Computed values

Compound, Symmetry, Theory, Formation energy per atom [eV/atom]
AlHfTaO6, P42nm, DFT-PBEsol, -3.14